First-principles data

- ScPoBr (space group Pmmn, No. 59), neutral Po_Br, cell size N_atoms = 24: optB88-vdW computed gap between filled and empty levels 0.000 eV
- 4H-Ge, S_Ge (site 1 of 2), sublattice concentration 1/32: rev-vdW-DF2 computed gap between filled and empty levels 0.000 eV
- orthorhombic MoO₃, Ge_Mo, Ge doping level: 25%: DSH computed gap between filled and empty levels 2.929 eV, net spin moment of the cell 2 μB, largest spin moment on one atom 0.889 μB
- Ga5Al2Sb7 (space group R3m), neutral Ga-on-Sb antisite (site 1 of 7), 42-atom cell: r2SCAN+rVV10 computed gap between filled and empty levels 0.000 eV
- Cd2Hg2SSe3 (space group P3m1): DFT (PBEsol) computed gap between filled and empty levels 0.000 eV
- cesium chromium telluride CsCrTe₂ (space group R3m, No. 160), neutral Cr_Te (site 1 of 2), cell size N_atoms = 28: hybrid DFT (HSE06) computed gap between filled and empty levels 0.447 eV, net spin moment of the cell 29 μB, largest spin moment on one atom 4.251 μB
- titanium platinum silicide TiPtSi (space group Pnma, No. 62): DFT (PBEsol) computed gap between filled and empty levels 0.000 eV
- ordered Sn₀.₂Si₀.₈ (space group Imma, No. 74), neutral V_Si (site 4 of 4), cell size N_atoms = 50: mBEEF computed gap between filled and empty levels 0.000 eV
- platinum palladium sulfide PtPdS₄ (space group P2₁/c, No. 14), neutral V_S (next to 2 Pd and 1 S), cell size N_atoms = 24: rVV10 computed gap between filled and empty levels 0.040 eV
- In2TeSe (space group P-3m1), neutral Xe interstitial, 32-atom cell: PBEsol+D3 computed gap between filled and empty levels 0.119 eV
- ruthenium gallium fluoride RuGaF₆ (space group R3̄, No. 148), neutral Ga_Ru, cell size N_atoms = 32: hybrid DFT (HSE06) computed gap between filled and empty levels 2.803 eV, net spin moment of the cell 3 μB, largest spin moment on one atom 0.746 μB
- copper vanadium oxide Cu₃V₂O₈ (space group P2₁/c, No. 14), Li_Cu (site 2 of 2), sublattice concentration 1/6: hybrid DFT (HSE06) (remark: not the ground state) computed gap between filled and empty levels 0.542 eV, net spin moment of the cell 4 μB, largest spin moment on one atom 0.736 μB